Simulation summary

Within r²SCAN+rVV10, lanthanum (0001) [P6$_{3}$/mmc] deposited on scandium oxysulfide (0001) [P6$_{3}$/mmc] (remark: this method failed a lab check: work of separation) is found to have an ideal work of separation of 1.05 J/m^2.